DFT results

Formula  Space group  System  Functional  Result
CuAu₂TaTe₄  P3₁  (10-11) surface  DFT-r2SCAN  surface energy 0.33 J/m²
La2ScAlO6  P21/c  -  DFT-r2SCAN  bulk modulus 178 GPa